First-principles data

The band of the Ru-C stretch of CH bonded to two C and Ru (one mode per cell) at the reacting site before the step O-Ru(C5H5)* + HCOOH → O-Ru(O2CH)* + CpH (earlier: RuCp2 binds at O-H and loses Cp as CpH) on α-cristobalite SiO2(101) surface with 4.9 single silanol groups per nm² (computational cell 1.6 nm² in area) was studied in rev-vdW-DF2 (remark: such values missed their lab check in r2SCAN+rVV10; less sure, as it couples to atoms that were held), where its harm. freq. equals 447 1/cm.